At the MACE-MPA-0 (machine-learned potential) level, TiHfNS (P-3m1, no. 164) shows a bulk modulus B of 165 GPa.
According to GGA-PBEsol, CaSrOTe (P63mc, no. 186) has a bulk modulus B of 43 GPa.